formula	symmetry	case	theory	result
ZrTa3C4	Pm-3m	neutral C vacancy (next to 4 Ta and 2 Zr), 32-atom cell	GGA-PBEsol	mean outward shift of the defect site's first shell of neighbours 0.094 Å; largest shift of a host atom 0.130 Å
HfSi3O8	Immm	-	MACE-MPA-0 (machine-learned potential)	volume 9.2 Å³/atom
SnC2Si2	Cm	-	GGA-PBEsol	formation energy 0.49 eV/atom
VSiC2	P3m1	P substituting for C (next to 1 Si and 3 V), 12.5% P	GGA-PBE	density of states within about 0.4 eV of the Fermi level 0.522 states/eV per atom; spin polarisation near the Fermi level 0.16 %; net spin moment of the cell 0.510 μB; largest spin moment on one atom 0.166 μB